Calculated properties

## exchange reaction TaH(CH$_{3}$O)$_{4}$(g) + AlH$_{3}$(g) → TaH$_{2}$(CH$_{3}$O)$_{3}$(g) + AlH$_{2}$(CH$_{3}$O)(g)
ωB97M-V//ωB97X-D3(BJ) results
remark: not checked against measurements
enthalpy of reaction at 298 K: 10.9 kJ/mol
reaction Gibbs free energy (T = 100 °C, p = 1 bar): -2.1 kJ/mol
reaction Gibbs free energy (T = 200 °C, p = 1 bar): -6.1 kJ/mol
reaction Gibbs free energy (T = 300 °C, p = 1 bar): -10.1 kJ/mol
reaction Gibbs free energy (T = 400 °C, p = 1 bar): -14.2 kJ/mol

## gaseous BaCl2, name: barium dichloride
binary-encounter-Bethe (BEB) theory on G0W0 levels//ωB97X-D3(BJ) results
remark: not checked against measurements; too low, as an outer core shell is left out
total ionization cross section at an incident electron energy of 100 eV: 11.3 Å²
total ionization cross section at an incident electron energy of 200 eV: 8.21 Å²
total ionization cross section at an incident electron energy of 500 eV: 4.51 Å²
total ionization cross section at an incident electron energy of 1000 eV: 2.66 Å²

## gas-phase dissociation In(OH)(Me-amd)2 → In(Me-amd)2 + OH, Me-amd: N,N'-dimethylacetamidinato
B2GP-PLYP-D3(BJ)//ωB97X-D3(BJ) results
remark: not checked against measurements
D_0: 3.93 eV

## TiSi2 (Cmcm), Sc on Ti's site, rich limits set by the pure elements or spontaneous vacancies, ignoring other compounds
PBEsol on r2SCAN geometries results
remark: not checked against measurements
solution energy of Sc under Ti-rich conditions, relative to bulk Sc: 0.21 eV
solution energy of Sc under Si-rich conditions, relative to bulk Sc: -1.80 eV

## gaseous Ge(hmds)(OH)⁻, doublet, anion of: (bis(trimethylsilyl)amido)(hydroxo)germanium
ωB97X-D3(BJ) results
net Hirshfeld charge on the Ge atom: -0.06 e
ligand charge (Hirshfeld), bis(trimethylsilyl)amide: -0.63 e
Hirshfeld (stockholder) charge of coordinated OH: -0.30 e
Hirshfeld spin population ρ$_{spin}$(Ge): 0.70
Hirshfeld spin population on the bis(trimethylsilyl)amido ligand: 0.22
Hirshfeld spin population on the hydroxo ligand: 0.08

## Ir(CO)$_{3}$ on Ir(100)
rev-vdW-DF2 results
shortest bond from adsorbate Ir to surface Ir: 2.63 Å
d$_{min}$(C–Ir), adsorbate C to surface Ir: 2.02 Å
length of the longest Ir-C bond within the adsorbed species: 2.06 Å
length of the longest C-O bond within the adsorbed species: 1.18 Å

## amorphous SiO$_{2}$ with a surface OH density of 4.1 nm⁻², band of the antisymmetric Hf-Cl stretch of Cl bonded to Hf (one mode per cell) at the reacting site after the step O-H* + HfCl4 → O-HfCl3* + HCl, cell area 1.5 nm²
PBEsol results
remark: not checked against measurements; one small patch, and a learned potential made the glass; the product may have lower forms; less sure, as it couples to atoms that were held; rough, from few k-points
IR intensity per cell summed over both in-plane directions: 41 km/mol

## Si dangling bond (backed by two Si and one O) with added F near the interface of HfO2/SiO2 on Si(001) (model 2), top interface SiO$_{2}$/Si(001), no. 1, 0.6 Å on the Si side
HSE06 results
remark: one site in one model; the site was built around H, so may be tight; a lower structure may be missing; not checked against measurements
binding energy of F relative to a free F atom (positive if bound), charge state 0 before and after binding: 6.23 eV
E$_{b}$ vs. free F atom (E$_{F}$ = E$_{V}$ of Si, positive if bound): 5.98 eV
E$_{bind}$ (isolated F atom reference, E$_{F}$ = E$_{V}$ + E$_{g}$/2 of Si, > 0 if bound): 6.23 eV
energy required to remove F as a free atom with E$_{F}$ at the bottom of the Si conduction band: 6.20 eV

## amorphous Ga-Zn-O with Ga:Zn = 5:1, Zn atom (bonded to 4 O at 1.86 to 2.06 Å), pristine, quenched model 4
r2SCAN with semicore states results
remark: such values missed their lab check; a learned potential made the glass
nuclear quadrupole coupling constant C_Q of ⁶⁷Zn: -29.2 MHz

## amorphous phase of In-Ga-Zn-O with 1:3:6 cation stoichiometry, O atom (bonded to 2 Ga and 1 Zn; 3.66 Å from the defect) at an O vacancy with one H 2.3 Å away (charge -1; as H on metal; the missing O was bonded to 1 Ga and 3 Zn; the metals nearest to the vacant site are Ga at 1.5 Å, Zn at 1.7 Å, Zn at 1.7 Å, Zn at 2.6 Å and In at 3.4 Å)
LAK on r2SCAN geometries results
remark: such values missed their lab check; a learned potential made the glass; metals trap two of the electrons, and in HSE06 such forms are almost never as stable as charge +1
nuclear quadrupole coupling constant C_Q of ¹⁷O: 4.34 MHz

## the reaction Al(iPr-amd)(C2H5)2* → Al(C2H5)2* + iPr-amd* on Al/Cu-terminated η2-CuAl(001) (axes b < c < a), iPr-amd: N,N'-diisopropylacetamidinate
RPBE//rev-vdW-DF2 results
remark: the top lies below the separated reactants or products
transition-state level on the energy profile, with the gas-phase reactant as zero: 1.03 eV

## reaction Cu(hfac)(cod)* + O* → Cu(hfac)* + cyclo[CH(O)CH2CH2CHCHCH2CH2CH]* on Cu(111), cod: 1,5-cyclooctadiene, hfac: hexafluoroacetylacetonate
r2SCAN+rVV10//rev-vdW-DF2 results
remark: this method puts whole depositions too far uphill
Δ$_{r}$E for separately adsorbed species: 0.14 eV

## Bi_5 on clean β-Si$_{3}$N$_{4}$(0001), adsorbed without reacting with the surface
PBEsol results
remark: the same calculation in r2SCAN+rVV10 missed its lab check; the surface is metastable, as it has a lower form
energy of the heaped or upright form relative to the flat-lying form: 0.50 eV

## proton bound to O at the head-to-tail 90° domain wall on (011) in polar orthorhombic (Pca21) Hf0.5Zr0.5O2, a twin that exchanges b and c, by the operation (a,c,b), cations ordered in planes that alternate along a, charge +1, defect at (0.25, 0.75, 0.75) of the non-polar parent's cell, 3-fold O site, one defect per 75 Å² of wall
r2SCAN+rVV10 results
remark: not checked against measurements; the periodic cell distorts the wall's potential step; the wall slides freely from some places; the wall is held partway through a step, so it depends on the defects' spacing; uncorrected for its images' field, which can attract the wall
energy of attraction between the defect and the domain wall (negative if they repel): 0.259 eV

## zirconium disilicide (Cmcm, no. 63), vacancy-mediated Pt diffusion, Zr-site substitution with a V_Zr partner, c < a < b setting
PBEsol on r2SCAN geometries results
remark: not checked against measurements; a lower resting form in this method isn't counted; the host rearranges differently round the pair and the lone vacancy
solute–vacancy binding energy (positive = attractive): -0.03 eV

## unsupported 8-cation-layer Hf$_{0.5}$Zr$_{0.5}$O$_{2}$ (011) slab cleaved from the centrosymmetric orthorhombic Pbcn phase, hkl relative to a 4.9 Å × 5.7 Å × 5.2 Å cell, alternating Hf and Zr cation planes, each surface covered with 3 H$_{2}$O per 38 Å² cell
LDA on r2SCAN+rVV10 geometries results
remark: not checked against measurements
relative energy (references: bulk monoclinic P21/c and free H$_{2}$O, 0 K): 53.2 meV per cation
bulk energy difference ΔE, parent phase minus monoclinic (P21/c) phase: 194.4 meV per cation

## uncharged 180° domain wall in an SnS-type monolayer of Ge2STe (Ge and S above, Ge and Te below), started on a row with an upper metal, two walls per 10 cells
r2SCAN+rVV10 results
remark: not checked against measurements; the wall may be at a saddle, and functionals differ widely
domain wall formation energy (< 0 when stripe domains are lower in energy): 158.70 meV/Å
DW thickness via the steepest gradient between neighbouring rows: 5.8 Å
peak polar displacement between the walls normalised to that of the uniformly polarised layer: 1.07

## solid Re(C5H4NO)(CO)4 (C5H4NO has SMILES [O-]C=C1C=CC=N1), molecular crystal, space group P21/c, 4 formula units per primitive cell
rev-vdW-DF2 results
closest intermolecular Re···C contact: 4.28 Å

## 6-layer WS$_{2}$ with stacking order AbA-CaC-AbA-BcB-AbA-BcB, stacking listed bottom to top, anions in uppercase
rev-vdW-DF2 with spin-orbit coupling results
remark: not checked against measurements
theoretical bandgap energy: 0.91 eV

## single Sr atom on free-standing ML 1H-MoS$_{2}$ with a pair of nearest-neighbour vacant S columns
rev-vdW-DF2 on r2SCAN+rVV10 geometries results
remark: the same calculation in r2SCAN+rVV10 missed its lab check; a lower state that displaces an atom of the sheet isn't counted
adsorption energy at the most stable site, relative to the isolated atom (positive = bound): 3.89 eV
energy change from an adatom on the pristine sheet to the most stable site: -2.59 eV

## Ge(100)-(2×1) slab with one OH at the same end of every dimer in a row and one H at the opposite end, Hf atom (bonded to 4 Cl, and to 2 O of the surface) of intact adsorbed HfCl4, coverage 0.78 × 10¹⁴ cm⁻²
r2SCAN on r2SCAN+rVV10 geometries results
remark: at best metastable, as a reacted form is lower
ground-state Bader charge of Hf: 2.46 e

## (0001) face of ruthenium with 25% of its hcp hollows filled by oxygen in a 2×2 superstructure, C atom (bonded to 2 H and 2 C; one of 2 alike) of intact adsorbed (benzene)(1,3-cyclohexadiene)ruthenium, coverage 0.99 × 10¹⁴ cm⁻²
RPBE ΔSCF on r2SCAN+rVV10 geometries results
remark: not checked against measurements; partly dissociated, with a bond stretched by over 18%; at best metastable, as a reacted form is lower
core-level C 1s binding-energy shift (relative to C bonded to 2 H and 2 C in gaseous Ru(C6H6)(chd), after adding the adsorbate-free surface's work function): -0.07 eV

## HfO$_{2}$ (amorphous, bare surface), surface Hf atom (bonded to 5 O, and to O of the adsorbate; 1.8 Å below the adsorbate-free surface's top heavy atom) beside reacted acetylacetone (enol) (split into C5H7O2 (on Hf) and H (on O)), coverage 0.84 × 10¹⁴ cm⁻²
r2SCAN on r2SCAN+rVV10 geometries results
remark: one small patch, and a learned potential made the glass; other products may be lower
ground-state Bader charge of Hf: 2.66 e
Bader charge on Hf in the core-hole state, including the charge of the hole: 2.79 e

## exchange reaction GaHF$_{2}$(g) + AlH$_{3}$(g) → GaH$_{2}$F(g) + AlH$_{2}$F(g)
PBE0-D3(BJ)//ωB97X-D3(BJ) results
remark: not checked against measurements
enthalpy of reaction at 298 K: -98.2 kJ/mol

## bare InAs(110), C atom (in CH3O; bonded to 3 H and O) of the adsorbed product of the step MeOH → OMe* + H* (MeOH dissociates at a bond to H), coverage 0.64 per nm²
r2SCAN ΔSCF on r2SCAN+rVV10 geometries results
remark: its lab check passed, but had no case like this; the product may have lower forms
binding energy E$_{b}$ of the carbon 1s level with respect to the vacuum level of the surface without adsorbates (calibrated to one measured line): 290.00 eV

## rutile germanium dioxide (P4$_{2}$/mnm, no. 136), Mo-on-Ge substitution, charge 0, spin 1, about D2h symmetry, nucleus: O with 2 Ge at 1.87 Å and 1 Mo at 1.97 Å, 1.97 Å from the atom with the most spin, mean of 2 alike
HSE06 results
principal component of A(¹⁷O) with the smallest absolute value: 2.50 MHz
oxygen-17 hyperfine interaction tensor eigenvalue with the middle absolute value: 4.03 MHz
oxygen-17 hyperfine interaction tensor eigenvalue farthest from zero: 7.99 MHz
core-polarization contribution to the ¹⁷O isotropic hyperfine coupling constant: -1.18 MHz

## gas-phase insertion pathway from MoO$_{2}$Cl$_{2}$ + GeH$_{2}$ to MoO$_{2}$(GeH$_{2}$Cl)Cl
transition-state theory with Eckart tunneling on PW6B95-D3(BJ)//ωB97X-D3(BJ) results
remark: the same calculation in ωB97M-V missed its lab check on rates; in ωB97M-V at 300 °C it's limited by collisions, so only an upper bound; overstated, as the saddle lies below the reactants; may be far slower at low pressure
log10 of the bimolecular rate constant in cm³/(molecule·s) at 100 °C (high-pressure limit): -9.5
log10 of the bimolecular rate constant in cm³/(molecule·s) at 200 °C (high-pressure limit): -9.5
log10 of the bimolecular rate constant in cm³/(molecule·s) at 300 °C (high-pressure limit): -9.4
log10 of the bimolecular rate constant in cm³/(molecule·s) at 400 °C (high-pressure limit): -9.4

## unsupported 3-cation-layer ZrO$_{2}$ (111) slab cleaved from the centrosymmetric orthorhombic Pbcn phase, pristine surface, indexed using lattice parameters 5.0, 5.6 and 5.2 Å
r2SCAN+rVV10 results
remark: this method missed its lab check; the Pbcn crystal isn't quite a minimum; it may have no barrier to the lower form; only metastable
interlayer relaxation between cation layers 1 and 2 relative to the bulk (numbered from the surface with the higher vacuum level): 0.3 %
interlayer relaxation between cation layers 2 and 3 relative to the bulk (numbered from the surface with the higher vacuum level): 6.2 %

## one extra Fe atom in organosilicate glass (SiCOH) with a 1:1 methyl:Si ratio, E$_{F}$ = (E$_{VBM}$ + E$_{CBM}$)/2
r2SCAN+rVV10 on r2SCAN geometries results
remark: not checked against measurements; the glass is a bond-switching model; a higher charge may be more stable
most stable charge state: 1 e

## molybdenum phosphide (P$\bar{6}$m2, no. 187), vacancy-mediated Nb diffusion, Mo-site substitutional–vacancy pair, vacancy also on the Mo site
PBEsol on r2SCAN geometries results
remark: the same calculation in r2SCAN missed its lab check; a structure wasn't relaxed in its final electronic state
activation energy of diffusion at a fixed vacancy concentration: 4.19 eV

## the aqueous reaction HOCl + SiH3(GeH3) → HCl + GeH2(OH)(SiH3), undissociated molecules at 1 mol/L in pure water, no explicit solvent
DLPNO-CCSD(T)/CBS//B3LYP-D4 plus ωB97M-V/SMD solvation results
remark: checked against only a few measurements
reaction Gibbs energy Δ$_{r}$G at 25 °C: -270.0 kJ/mol

## Si$_{3}$H$_{8}$* → SiH$_{3}$SiHSiH$_{3}$* + H* on Ru/Si-terminated RuSi(110) (CsCl-type) with 12.3 O per nm² already adsorbed, surface cell area 0.97 nm²
RPBE//rev-vdW-DF2 results
remark: not checked against measurements; the surface itself rearranges; the layer rearranges into a lower form than its reference; an adsorbed state may be short-lived; it may split as it lands; the layer has a lower arrangement that the search missed; the search may have missed a lower arrangement of the layer; may include a further rebuilding of the surface
Δ$_{r}$E for separately adsorbed species: 0.02 eV